Relaxed structures from a DFT study of an interstitial O2 molecule in amorphous In-Zn oxide (In:Zn = 2:1)

They can include metastable forms and reference structures, such as a clean host or a free molecule. Learned potentials proposed many of the starting structures, and made any amorphous part.

A periodic cell (In48O98Zn24, net moment 2 μB), relaxed in r2SCAN:
170
Lattice="13.0123 0 0 0 13.0123 0 0 0 13.0123" pbc="T T T"
O 3.744 1.379 0.583
In 2.923 12.343 0.643
O 10.786 6.481 0.66
In 9.23 2.758 0.903
In 4.249 9.37 0.872
O 7.793 11.079 0.919
Zn 5.804 4.867 0.974
O 2.774 7.919 0.966
O 0.952 5.58 1.068
O 7.196 6.27 1.146
Zn 7.351 0.084 1.206
Zn 9.731 11.005 1.208
Zn 1.264 9.288 1.413
O 0.259 12.127 1.403
O 0.96 2.294 1.518
In 12.181 1.012 1.571
In 7.506 8.916 1.566
O 11.203 2.904 1.673
O 4.014 5.499 1.692
O 2.793 10.558 1.838
In 12.974 4.078 2.203
O 10.478 12.657 2.167
O 8.195 1.388 2.345
O 5.648 3.175 2.347
O 10.874 9.783 2.267
O 5.685 12.632 2.299
In 11.204 7.493 2.38
O 8.639 4.043 2.462
In 4.609 1.327 2.551
In 2.216 6.687 2.629
O 0.386 7.945 2.554
O 5.512 9.143 2.579
O 2.801 0.142 2.719
O 8.943 7.842 2.793
In 12.1 11.444 2.98
In 8.008 5.95 3.099
Zn 5.964 11.039 3.237
O 11.634 5.406 3.284
Zn 7.313 2.788 3.351
Zn 10.392 3.879 3.427
In 4.418 4.419 3.549
Zn 9.444 0.588 3.622
O 7.823 10.412 3.601
O 12.637 0.562 3.736
In 1.573 1.488 3.812
In 2.73 11.422 3.853
O 0.836 10.549 3.973
O 0.442 3.234 4.061
O 2.588 5.272 4.109
O 6.18 5.521 4.058
In 9.773 9.524 4.102
O 3.688 2.399 4.19
O 2.694 7.969 4.338
Zn 4.544 8.671 4.277
O 11.268 8.05 4.464
O 10.195 2.276 4.584
In 0.477 8.41 4.61
O 4.474 10.64 4.68
O 9.175 5.415 4.805
O 6.925 8.589 4.825
O 11.238 11.039 4.851
O 7.717 7.687 5.106
O 7.04 2.609 5.235
O 8.631 12.664 5.182
Zn 11.913 1.621 5.326
Zn 0.937 4.563 5.255
O 1.857 12.943 5.387
In 11.093 6.204 5.493
Zn 7.549 10.949 5.469
O 0.219 6.508 5.65
In 0.138 11.546 5.786
O 5.52 0.137 5.877
In 3.177 6.415 5.89
O 5.016 7.459 5.929
In 4.905 2.247 5.969
In 9.055 3.635 5.989
In 6.369 5.722 6.119
O 9.117 9.872 6.068
O 4.612 4.488 6.247
O 0.529 9.433 6.393
In 7.471 0.816 6.545
O 11.018 4.362 6.459
Zn 4.872 11.492 6.504
In 10.071 11.804 6.551
O 0.234 2.304 6.679
O 1.937 4.958 6.809
O 11.811 12.981 6.757
O 6.616 10.487 7.127
O 7.693 4.728 7.325
In 1.56 0.774 7.392
O 8.872 2.185 7.426
O 10.834 7.419 7.435
O 3.281 1.999 7.528
Zn 0.865 6.523 7.566
O 7.425 7.463 7.631
O 2.63 7.551 7.644
In 5.581 8.676 7.6
Zn 12.066 8.96 7.551
In 9.171 8.644 7.696
O 1.087 11.602 7.706
O 5.997 1.951 7.784
Zn 3.221 3.954 7.764
O 4.053 10.242 7.759
In 12.132 3.519 7.916
In 2.026 9.629 7.902
O 11.036 10.5 8.003
O 8.586 12.549 7.956
Zn 7.28 3.142 8.529
O 0.004 5.209 8.77
In 12.22 12.015 8.806
O 0.241 8.073 8.857
In 4.594 1.057 9.049
Zn 9.532 1.313 8.981
In 7.839 5.993 9.114
In 7.48 11.161 9.09
O 0.482 0.747 9.246
O 5.199 7.471 9.209
O 3.166 12.554 9.294
O 3.104 4.944 9.436
O 9.825 5.575 9.517
In 11.562 6.691 9.516
O 8.725 9.459 9.516
O 11.034 2.873 9.58
In 3.214 7.138 9.707
O 5.885 12.512 9.654
O 10.77 0.145 9.926
O 6.56 4.475 9.861
O 2.613 9.319 9.981
In 4.169 10.881 10.009
O 8.018 2.065 10.095
O 6.009 9.937 10.352
Zn 1.651 12.62 10.388
O 0.218 11.136 10.469
In 1.158 4.768 10.569
In 12.25 1.6 10.699
O 4.351 2.245 10.692
In 4.654 4.347 10.843
Zn 10.462 4.291 10.831
In 0.578 8.889 10.841
Zn 7.153 0.58 10.883
O 11.471 8.28 10.885
O 7.802 6.873 11.021
In 6.051 7.902 11.121
O 8.164 11.76 11.054
O 12.137 5.317 11.233
O 1.634 6.829 11.183
O 0.699 2.873 11.265
Zn 7.586 3.538 11.344
In 9.776 9.373 11.316
O 4.507 6.474 11.57
In 9.85 12.812 11.799
O 2.814 4.202 12.098
O 1.629 0.118 12.228
In 6.433 11.087 12.226
O 9.147 4.269 12.301
Zn 5.209 1.819 12.405
O 4.17 11.034 12.387
O 10.653 10.978 12.417
O 6.22 0.185 12.55
O 11.769 0.599 12.479
O 5.981 3.65 12.488
In 12.762 11.573 12.493
O 8.721 1.222 12.687
In 2.06 2.296 12.711
In 8.845 6.413 12.805
O 0.542 9.65 12.75
In 2.901 6.106 12.899
Zn 12.45 6.06 12.913
O 6.059 9.008 12.93
O 8.875 8.552 12.974

A periodic cell (In48O98Zn24, net moment 2 μB), relaxed in HSE06:
170
Lattice="13.0123 0 0 0 13.0123 0 0 0 13.0123" pbc="T T T"
O 3.727 1.38 0.567
In 2.965 12.336 0.613
O 10.777 6.515 0.665
In 9.23 2.754 0.903
In 4.261 9.363 0.885
O 7.779 11.068 0.925
Zn 5.791 4.864 0.96
O 2.792 7.907 0.971
O 0.946 5.576 1.078
O 7.199 6.248 1.143
Zn 7.335 0.093 1.2
Zn 9.726 11.028 1.218
Zn 1.271 9.277 1.39
O 0.202 12.118 1.403
O 0.926 2.293 1.485
In 12.161 1.006 1.552
In 7.512 8.924 1.572
O 11.194 2.897 1.668
O 3.997 5.482 1.683
O 2.796 10.563 1.818
In 12.961 4.067 2.195
O 10.469 12.667 2.181
O 8.184 1.39 2.343
O 5.626 3.158 2.341
O 10.853 9.788 2.288
O 5.664 12.638 2.301
O 8.627 4.036 2.443
In 11.188 7.494 2.394
In 4.587 1.322 2.532
In 2.204 6.684 2.619
O 0.387 7.949 2.558
O 5.517 9.142 2.588
O 2.782 0.14 2.696
O 8.909 7.834 2.813
In 12.08 11.458 2.993
In 7.999 5.93 3.083
Zn 5.987 11.043 3.232
Zn 7.296 2.787 3.345
O 11.65 5.406 3.268
Zn 10.373 3.904 3.427
In 4.397 4.397 3.526
Zn 9.431 0.61 3.628
O 7.823 10.411 3.636
O 12.621 0.587 3.714
In 1.555 1.474 3.787
In 2.709 11.427 3.821
O 0.498 3.247 4.033
O 6.173 5.491 4.041
O 0.829 10.559 3.974
O 2.615 5.302 4.106
In 9.763 9.539 4.108
O 3.69 2.376 4.175
O 2.687 7.968 4.337
Zn 4.514 8.696 4.267
O 11.253 8.049 4.46
O 10.19 2.301 4.598
In 0.467 8.414 4.603
O 4.439 10.653 4.667
O 9.206 5.381 4.758
O 6.995 8.467 4.872
O 11.248 11.039 4.859
O 7.031 2.618 5.237
Zn 0.951 4.588 5.232
O 7.776 7.621 5.206
O 8.649 12.689 5.206
Zn 11.903 1.615 5.321
O 1.82 12.959 5.372
In 11.083 6.217 5.501
Zn 7.577 10.966 5.493
O 0.204 6.518 5.644
In 0.145 11.527 5.794
O 5.542 0.124 5.892
In 3.162 6.445 5.886
In 4.887 2.2 5.958
In 9.049 3.644 5.992
O 5.039 7.411 5.955
In 6.291 5.601 6.093
O 9.14 9.875 6.082
O 4.576 4.411 6.226
O 0.56 9.424 6.387
O 10.981 4.404 6.495
Zn 4.893 11.462 6.495
In 7.473 0.831 6.555
In 10.085 11.814 6.552
O 0.188 2.334 6.692
O 11.833 12.973 6.748
O 1.946 4.981 6.792
O 6.629 10.472 7.139
O 7.679 4.77 7.307
In 1.504 0.798 7.359
O 8.844 2.213 7.436
O 10.836 7.438 7.446
O 3.253 1.963 7.524
Zn 12.093 8.955 7.545
Zn 0.86 6.521 7.565
O 2.62 7.554 7.645
In 5.618 8.654 7.614
O 7.477 7.545 7.745
In 9.212 8.697 7.744
O 1.103 11.601 7.698
O 5.97 1.953 7.776
Zn 3.195 3.933 7.751
O 4.075 10.213 7.759
In 12.103 3.552 7.924
In 2.053 9.637 7.895
O 8.594 12.552 7.947
O 11.074 10.511 7.974
Zn 7.247 3.151 8.528
O 0.01 5.206 8.78
In 12.228 12.013 8.804
O 0.236 8.063 8.87
In 4.583 1.033 9.037
Zn 9.517 1.337 8.991
In 7.863 6.009 9.118
In 7.5 11.177 9.101
O 0.488 0.728 9.235
O 5.169 7.516 9.242
O 3.105 4.939 9.429
O 3.201 12.515 9.357
O 9.84 5.598 9.535
In 11.579 6.695 9.529
O 11.046 2.879 9.589
O 8.806 9.54 9.552
O 5.902 12.511 9.62
In 3.204 7.133 9.701
O 6.566 4.504 9.845
O 10.776 0.155 9.909
O 2.607 9.323 9.969
In 4.201 10.846 9.999
O 8.004 2.078 10.102
O 6.035 9.942 10.38
Zn 1.649 12.6 10.384
O 0.198 11.136 10.471
In 1.167 4.763 10.575
In 12.262 1.593 10.678
O 4.393 2.254 10.65
In 4.653 4.348 10.828
Zn 10.475 4.306 10.842
In 0.586 8.899 10.83
Zn 7.141 0.579 10.871
O 11.491 8.272 10.899
O 7.795 6.872 11.033
In 6.049 7.893 11.139
O 8.153 11.8 11.063
O 0.725 2.851 11.222
O 12.162 5.315 11.245
O 1.652 6.822 11.178
Zn 7.581 3.56 11.338
In 9.81 9.359 11.355
O 4.511 6.456 11.575
In 9.858 12.819 11.776
O 2.804 4.191 12.093
O 1.637 0.093 12.237
In 6.444 11.09 12.234
O 9.147 4.275 12.306
Zn 5.191 1.826 12.389
O 4.199 11.018 12.406
O 10.646 10.993 12.422
O 6.211 0.193 12.545
O 11.78 0.6 12.453
O 5.968 3.658 12.469
In 12.76 11.57 12.494
O 8.753 1.215 12.698
In 2.035 2.287 12.708
O 0.546 9.653 12.731
In 8.833 6.414 12.812
In 2.906 6.093 12.893
Zn 12.439 6.079 12.922
O 6.059 8.995 12.942
O 8.869 8.545 12.979
